Simulation summary

With PBE, we obtain for thortveitite-type Mg2As2O7 in C2/m (-2% biaxial strain in the (001) plane) a longest center-to-vertex distance in the Mg coordination polyhedron of 2.181 Å and an out-of-plane strain normal to (001) of 1.811 %.
Calculations on monoclinic Zn₃MgO₄ in Cm, no. 8 (+2% uniaxial strain along [001]) with PBE yield a longest center-to-vertex distance in the Mg coordination polyhedron of 2.000 Å and an avg. transverse strain εT of -0.697 %.
Calculations on monoclinic MnMgOSe in Pm, no. 6 (+2% biaxial strain in the (010) plane) with PBE yield a longest center-to-vertex distance in the Mg coordination polyhedron of 2.189 Å and an out-of-plane strain normal to (010) of -1.139 %.
Calculations on orthorhombic MgSeO₄ in Cmcm, no. 63 (+1.5% biaxial strain in the (001) plane) with PBE yield a longest center-to-vertex distance in the Mg coordination polyhedron of 2.197 Å and an out-of-plane strain normal to (001) of -1.005 %.
Calculations on orthorhombic SnCd₂MgO₄ in Amm2, no. 38 (+1% uniaxial strain along [010]) with r2SCAN+D3(BJ) yield a longest center-to-vertex distance in the Mg coordination polyhedron of 2.036 Å and an avg. transverse strain εT of -0.279 %.
Calculations on PbMgSSe in Pm (at 1 GPa) with rev-vdW-DF2 yield a longest center-to-vertex distance in the Mg coordination polyhedron of 3.290 Å and a relative change in volume ΔV/V0 of -2.331 %.
Calculations on MgHf2O5 in Cmcm (+0.75% uniaxial strain along [001]) with PBEsol yield a longest center-to-vertex distance in the Mg coordination polyhedron of 2.277 Å and an avg. transverse strain εT of -0.153 %.
Calculations on forsterite (Mg₂SiO₄) (+0.75% uniaxial strain along [100]) with r2SCAN yield a longest center-to-vertex distance in the Mg coordination polyhedron of 2.204 Å and an avg. transverse strain εT of -0.154 %.
With PBEsol, we obtain for monoclinic HgMgTe₁₀ in C2/m, no. 12 (at 1 GPa) a longest center-to-vertex distance in the Mg coordination polyhedron of 2.968 Å and a relative change in volume ΔV/V0 of -3.327 %.
Calculations on monoclinic Zn₄CdMg₃O₈ in Pm, no. 6 (+2% uniaxial strain along [001]) with PBEsol yield a longest center-to-vertex distance in the Mg coordination polyhedron of 2.010 Å and an avg. transverse strain εT of -0.655 %.
With r2SCAN, we obtain for Mg3Al2N4 in C2/c (+1.2% uniaxial strain along [100]) a longest center-to-vertex distance in the Mg coordination polyhedron of 2.710 Å.
With PBEsol, we obtain for orthorhombic CdMgF₄ in Cmmm, no. 65 (-1.5% biaxial strain in the (010) plane) a longest center-to-vertex distance in the Mg coordination polyhedron of 2.039 Å and an out-of-plane strain normal to (010) of 0.644 %.
With PBE, we obtain for monoclinic ZnMg₅O₆ in C2/m, no. 12 (-3% biaxial strain in the (001) plane) a longest center-to-vertex distance in the Mg coordination polyhedron of 2.117 Å and an out-of-plane strain normal to (001) of 1.558 %.
Calculations on monoclinic SnMg₂SiN₄ in C2, no. 5 (at 4 GPa) with r2SCAN yield a longest center-to-vertex distance in the Mg coordination polyhedron of 2.096 Å and a relative change in volume ΔV/V0 of -2.365 %.
With PBEsol, we obtain for orthorhombic PbMg in Pmma, no. 51 (+2% uniaxial strain along [010]) (remark: doubtful) a longest center-to-vertex distance in the Mg coordination polyhedron of 3.817 Å.
Calculations on MgAgN in Pnma with PBEsol yield a longest center-to-vertex distance in the Mg coordination polyhedron of 2.232 Å.